When a (10-10)-oriented wurtzite gallium nitride surface (space group P6_3mc, #186) (5.5 Å thick film) is calculated with HSE06@PBE, the E_vac − E_VBM is 6.6 eV. In experiments on GaN (P63mc), the ionisation energy is 7.5 eV (p-type; sum of electron affinity and band gap).
When a (010)-oriented CuGaSSe surface (space group Cc, #9) (7.8 Å thick film) is calculated with LDA, the E_vac − E_VBM is 5.4 eV.
When an ultrathin sheet of BiSb5Se2Te7 (space group Cm, #8) (1L) is calculated with r²SCAN+rVV10 (remark: doubtful), the E_vac − E_VBM is 5.3 eV.
We ran PBE on a (100)-oriented PbCaH4 surface (space group Pmn2_1, #31) (7.2 Å thick film) and found that its E_vac − E_VBM is 4.2 eV.
We ran LDA on a (11-20)-oriented ordered Ge0.25Si0.75 surface (space group R3m, #160) (H-terminated 7.8 Å slab) and found that its E_vac − E_VBM is 4.8 eV.
When the (110) surface of zircon (ZrSiO4) (4.7 Å thick film) is calculated with PBE, the E_vac − E_VBM is 7.8 eV.
When an ultrathin sheet of PbZrBr6 (space group P312, #149) (3L) is calculated with HSE06@PBE, the E_vac − E_VBM is 7.5 eV.
When a (010)-oriented Al6As4SbP surface (space group Cm, #8) (6.1 Å thick film) is calculated with PBE, the E_vac − E_VBM is 5.1 eV.